Computed values

* aluminum (100) surface, bare before adsorption, with 3.1 × 10¹⁴ H atoms/cm² adsorbed, reaction H(g) → H(surface), 1.27 nm² supercell: rev-vdW-DF2//r²SCAN+rVV10 (remark: r2SCAN+rVV10 missed its lab check) average reaction energy from zero to this coverage -2.39 eV
* surface reaction CH₃CHC_ads → CH₂CHC_ads + H_ads on NiSi(111), Ni/Si termination: RPBE//rev-vdW-DF2 (remark: not checked against measurements) surface reaction energy ΔE, each adsorbate in its own cell 0.08 eV
* gas-phase reaction AsCl2(SMe) → AsCl2 + SMe: ωB97M-V//PBE0-D3(BJ) (remark: not checked against measurements) bond dissociation enthalpy, ΔH_298 236.9 kJ/mol, reaction Gibbs free energy at 298 K and 1 bar 187 kJ/mol, reaction Gibbs free energy at 500 K and 1 bar 152 kJ/mol, reaction Gibbs free energy at 700 K and 1 bar 117 kJ/mol
* 4H-SiC, pair made of antisite silicon on the carbon sublattice and an interstitial hydrogen atom, 4H polytype, charge +1, Cs symmetry, local vibrational mode: the highest of 3, mainly a stretch of Si-H: PBEsol at r²SCAN's lattice ω_harm 2036 cm⁻¹
* Ge–H bond scission by OH⁻(aq) in the Ge(GeH₃)₂F-H cluster model of germanium, explicit solvation by 3 further H2O, 1 mol dm⁻³ etchant, by an associative mechanism: ωB97M-V/SMD//B3LYP-D4 (remark: this method missed its lab check; no saddle was found, so a constrained structure stands in for it) ΔE(TS2, Ge–H cleavage) relative to separated reactants 33.1 kJ/mol
* ZnO (space group P63mc) doped with 1.2×10²¹ cm⁻³ B (2.78% of the Zn sublattice), neutral dopants in a periodic supercell, undoped r2SCAN lattice parameters, without SOC: r²SCAN (remark: the same calculation in HSE06 missed its lab check) optical effective mass along the c axis (undoped host, rigid bands, same electron concentration) 0.457 m0, basal-plane (⊥ c) electron conductivity mass of the pristine host under equivalent rigid-band n-type doping 0.477 m0
* monoclinic Ga₂O₃, lithium incorporated on the gallium sublattice, on the 4i site with 4 O neighbours at a mean 1.85 Å, with chemical potentials relative to the elements of 0 eV for Li and 0 eV for Ga: r²SCAN with HSE06 band edges + a polaron self-interaction correction (remark: a lower state may be missing; not checked against measurements) formation energy at the VBM for charge state -1 5.56 eV
* amorphous In-Ga-Zn-O (In:Ga:Zn = 1:1:2), Ga atom (bonded to 4 O; 3.64 Å from the defect) at interstitial H (charge +1; as a hydroxyl; nearest metals In at 2.5 Å, Zn at 2.5 Å, In at 2.7 Å, In at 2.7 Å and Zn at 2.7 Å): LAK on r²SCAN geometries (remark: such values missed their lab check; a learned potential made the glass) ⁷¹Ga QCC (C_Q) 17.7 MHz
* amorphous In-Zn oxide (In:Zn = 1:1), O atom (bonded to 3 In and 1 Zn; 2.66 Å from the defect) at interstitial H (charge -1; as a hydroxyl; nearest metals Zn at 2.2 Å, Zn at 2.4 Å, In at 2.6 Å, In at 2.6 Å and In at 2.7 Å): r²SCAN (remark: not checked against measurements; a learned potential made the glass; metals trap two of the electrons, and in HSE06 such forms are almost never as stable as charge +1; includes a lasting rearrangement of the glass; without the cell's charged background, about 0.2 eV higher per unit of positive charge; with the core hole its sign may differ) initial-state O 1s core-level binding energy shift relative to the O average in the defect-free film 0.51 eV, initial-state O 1s core-level binding energy shift relative to the same atom in the defect-free structure -0.02 eV
* a-SiO₂ (4.1 OH/nm²) after the reaction O-H* + Mo(NtBu)2(NMe2)2 → O-Mo(NtBu)2(NMe2)* + HNMe2, reaction Mo(NtBu)2(NMe2)* + H2 → MoH(NtBu)(NHtBu)(NMe2)*, lateral cell area 1.45 nm², under 10 Pa of gas: transition-state theory on optB88-vdW//r²SCAN+rVV10 (remark: not checked against measurements; one patch of a glass that a learned potential made; the product can fall back, so it assumes a further step that takes 1 s; the slab has a lower form; with estimated vibrations) log10(net TOF / s⁻¹) at 150 °C, without competing reactions -16.3, log10(net TOF / s⁻¹) at 250 °C, without competing reactions -15.4, log10(net TOF / s⁻¹) at 350 °C, without competing reactions -14.7, log10(net TOF / s⁻¹) at 450 °C, without competing reactions -14.3
* Al on Ga's site with added H near the interface of amorphous Al2O3 on amorphous InGaZnO4, 0.4 Å into the amorphous InGaZnO4 from interface 1: HSE (remark: one site in one model) total spin magnetic moment (q = +1) 0.00 Bohr magnetons
* L12 Al₃Sc Σ5 (210)[001] STGB containing W substituted for Sc, 2.68 solute atoms/nm²: LAK + Landauer transport (remark: the same calculation in r2SCAN missed its lab check on pure metals' clean boundaries; may not be converged) impurity-induced excess boundary resistance (resistance × area) 0.69 fΩ m², RA 2.25 fΩ m², average electron reflection coefficient 56.4 %, area-normalised Landauer conductance, G/A 0.2507 ×10¹⁵ S/m²
* alpha-Al₂O₃, pair made of germanium incorporated on the aluminum sublattice and a vacant aluminum site, charge 0, spin 1, about C1 symmetry, nucleus: Al with 6 O at 1.82 to 1.99 Å, 1.94 Å from the atom with the most spin: r²SCAN on HSE06 geometries (remark: the ground state is unsure; the isotropic part lacks core polarization) isotropic component of the aluminum-27 hyperfine interaction -9.90 MHz, ²⁷Al dipolar hyperfine coupling b (A_∥ = a_iso + 2b) 0.50 MHz
* anatase TiO₂, nitrogen incorporated on the oxygen sublattice, charge 0, spin 1/2, about C2v symmetry, nucleus: O with 3 Ti at 1.91 to 1.97 Å, 3.83 Å from the atom with the most spin, mean of 2 alike: r²SCAN on HSE06 geometries (remark: this charge is never the stable one; in a test radical the isotropic part was over 25% off the all-electron value) a_iso(¹⁷O) 1.92 MHz, ¹⁷O axial hyperfine parameter b with A∥ = a + 2b 0.29 MHz
* Ir(211) with adsorbed Ir(CH₂CHCH₂)₂: optB88-vdW//rev-vdW-DF2 (remark: the same calculation in rev-vdW-DF2 missed its lab check) formation energy, ΔE_form, using solid Ir, CH₄ gas and H₂ gas as references 3.05 eV
* gaseous Ti(OEt)3, name: triethoxotitanium: r²SCAN-D4//ωB97X-D3(BJ) (remark: not checked against measurements) vertical ionisation energy (VIE) 6.45 eV, adiabatic IP 6.20 eV, adiabatic electron affinity (EA_a) 0.00 eV, negative-ion vertical detachment energy 0.11 eV
* reduced-density amorphous InGaZnO₄ (ρ = 5.53 g cm⁻³), O atom (of a hydroxyl; neighbours Ga at 1.91 Å (which has 4 O), In at 2.08 Å (5 O); H at 0.989 Å; 0.99 Å from the defect) at interstitial H (charge +1; as a hydroxyl; nearest metals Ga at 2.4 Å, Ga at 2.5 Å, In at 2.7 Å, Ga at 2.8 Å and In at 3.5 Å): HSE06 ΔSCF on r²SCAN geometries (remark: a learned potential made the glass; without the cell's charged background, about 0.2 eV higher per unit of positive charge) O 1s chemical shift in binding energy, referenced to the average of all O sites in the defect-free film 1.71 eV
* reactant adduct in the vapor-phase ligand-exchange step HfF₄ + Zn(C₂H₅)₂ → Hf(C₂H₅)F₃ + Zn(C₂H₅)F, in the singlet electronic state: ωB97M-V//ωB97X-D3(BJ) (remark: not checked against measurements) H(298 K) − ΣH(free reactants, 298 K) -28.7 kJ/mol
* Cl–Si bond cleavage in adsorbed SiCl on Rh(111), leaving Cl* and Si*: optB88-vdW//rev-vdW-DF2 (remark: the same calculation in rev-vdW-DF2 missed its lab check) forward activation barrier from the adsorbed reactant 0.76 eV
* gaseous P(SiH3), name: (silyl)phosphorus: B2GP-PLYP-D3(BJ)//ωB97X-D3(BJ) (remark: not checked against measurements) vertical ionisation energy (VIE) 9.60 eV, adiabatic ionization potential with rearrangement of the cation 7.98 eV, vertical electron affinity 1.38 eV, adiabatic electron affinity (EA_a) 1.55 eV, negative-ion vertical detachment energy 1.69 eV
* CCCHCC adsorbed on θ-CuAl₂(001) with Al termination: optB88-vdW//rev-vdW-DF2 (remark: the same calculation in rev-vdW-DF2 missed its lab check) formation energy (reference species: CH₄(g), H₂(g)) 7.89 eV
* 2H-MoTe2 (P63/mmc), Cl on Te's site: DD-RSH-CAM (remark: this method missed its lab check on levels) emission linewidth at 300 K for hole capture by the 0 charge state 0.28 eV
* TiSi₂ (Cmcm), fluorine trapped by the titanium vacancy, F next to 1 Si, host Si displaced off the lattice sites, including the vacancy's formation, F taken from F2 gas, removed Ti referred to the pure element: r²SCAN (remark: not checked against measurements) solution energy E_sol excluding zero-point energy 1.53 eV, solution energy E_sol including zero-point energy 1.56 eV
* aqueous cleavage of the Si-N bond of Si(NHSiH3)2(OH)-NHSiH3 (a cluster model of silicon nitride) by water (helped by NH4⁺), explicit solvation by 3 further H2O, 1 mol dm⁻³ etchant, by an associative mechanism: LC-ωPBE-D3(BJ)/SMD//B3LYP-D4 (remark: this method missed its lab check; the change with temperature is unreliable; ωB97M-V's Si-N barriers are far below those from measured etch rates) decadic logarithm of the Eyring–Polanyi rate per bond in s⁻¹ at 80 °C with etchant at 1 mol dm⁻³ -1.8